Simulation summary

| compound | symmetry | case | functional | remark | result |
|---|---|---|---|---|---|
| Ni3 Pd3 Sn2 | P2₁/m | 2/2 superlattice | mBEEF | doubtful: it includes the strain energy of another functional's geometry | formation energy per atom -0.32 eV atom⁻¹ |
| Nb1 S1 Se1 | C2/m | - | rMS-RPBEl | - | average DOS within approximately ±0.4 eV of the Fermi level 0.520 states/eV per atom |